Calculated properties

Crystal & Case & Functional & Remark & Reactant complex energy with respect to the isolated molecule and the empty glass [eV] \\
\hline
amorphous carbon-doped silicon oxide (SiCOH) with a methyl/Si molar ratio of two thirds (represented by Si₂₇C₁₈O₄₅H₅₄) & reaction Si-O + H2S → Si-SH + H-O of one molecule with one Si-O bond, at one 1.63 Å bond picked as typical, with the attacked Si bonded to 3 O and 1 C, and the leaving O to 2 Si at an angle of 148° to the bond & r2SCAN on r2SCAN+rVV10 geometries & not checked against measurements; the glass is a bond-switching model & 0.27 \\
hydrogenated amorphous silicon carbonitride (SiCN:H) with 39% H (modelled as Si36N22C28H54) & reaction Si-H + H2O → Si-OH + H2 of one molecule with one Si-H bond, at one 1.48 Å bond picked for a low product, with the attacked Si bonded to 2 H, 1 N and 1 C, and the leaving H to 1 Si & r2SCAN+rVV10 & not checked against measurements; the glass is a bond-switching model & -0.40 \\
Si₃₂P₄O₇₄ model of phosphosilicate glass with one phosphorus atom per eight silicon atoms & reaction Si-O + H2O → Si-OH + H-O of one molecule with one Si-O bond, at one 1.62 Å bond picked as typical, with the attacked Si bonded to 4 O, and the leaving O to 2 Si at an angle of 148° to the bond & r2SCAN+rVV10 & not checked against measurements; the glass is a bond-switching model & -0.27 \\
methyl-terminated OSG (SiCOH) with Me/Si ≈ 0.33 (Si₃₀C₁₀O₅₅H₃₀ cell) & reaction Si-CH3 + H2 → Si-H + CH4 of one molecule with one Si-CH3 bond, at one 1.83 Å bond picked for a low product, with the attacked Si bonded to 3 O and 1 C, and the leaving C to 3 H and 1 Si at angles of 110°, 111° and 112° to the bond & r2SCAN on r2SCAN+rVV10 geometries & not checked against measurements; the glass is a bond-switching model & 0.31 \\
SiN:H (amorphous, H content 20 at.%, model Si₄₄N₆₂H₂₆) & reaction Si-H + H2O → Si-OH + H2 of one molecule with one Si-H bond, at one 1.48 Å bond picked as typical, with the attacked Si bonded to H at 1.48, N at 1.74, N at 1.75 and N at 1.78 Å, and the leaving H to 1 Si & rev-vdW-DF2 on r2SCAN+rVV10 geometries & not checked against measurements; the glass is a bond-switching model & -0.65 \\